Compound, Symmetry, Theory, Result
Ta3AsSe3, P63/m, r²SCAN, interband contribution to ε2 at 3 eV 8.9; interband contribution to ε2 at 5 eV 10
Ag6Au5Zn, C2/m, r²SCAN, interband contribution to ε2 at 0.5 eV 42; interband contribution to ε2 at 0.75 eV 28; interband contribution to ε2 at 1 eV 13; interband contribution to ε2 at 1.25 eV 7.2; interband contribution to ε2 at 1.5 eV 4.1; interband contribution to ε2 at 2 eV 1.7
ScMg, P4/nmm, r²SCAN, interband contribution to ε2 at 3 eV 13; interband contribution to ε2 at 5 eV 4.7
TiRhSi, P-62m, r²SCAN, interband contribution to ε2 at 0.5 eV 50; interband contribution to ε2 at 0.75 eV 35; interband contribution to ε2 at 1 eV 28; interband contribution to ε2 at 1.25 eV 31; interband contribution to ε2 at 1.5 eV 30; interband contribution to ε2 at 2 eV 23
W4MoCr5, P4/mmm, r²SCAN, interband contribution to ε2 at 0.5 eV 30; interband contribution to ε2 at 0.75 eV 50; interband contribution to ε2 at 1 eV 56; interband contribution to ε2 at 1.25 eV 55; interband contribution to ε2 at 1.5 eV 36; interband contribution to ε2 at 2 eV 31
BaMg₄, I4/mmm, r²SCAN, interband contribution to ε2 at 0.5 eV 46; interband contribution to ε2 at 0.75 eV 42; interband contribution to ε2 at 1 eV 46; interband contribution to ε2 at 1.25 eV 41; interband contribution to ε2 at 1.5 eV 30; interband contribution to ε2 at 2 eV 15
ThSc₃Ru₄, R-3m, r²SCAN, interband contribution to ε2 at 0.5 eV 32; interband contribution to ε2 at 0.75 eV 43; interband contribution to ε2 at 1 eV 54; interband contribution to ε2 at 1.25 eV 51; interband contribution to ε2 at 1.5 eV 28; interband contribution to ε2 at 2 eV 18
Sc₂CoGa, Fm-3m, r²SCAN, interband contribution to ε2 at 3 eV 14; interband contribution to ε2 at 5 eV 8.8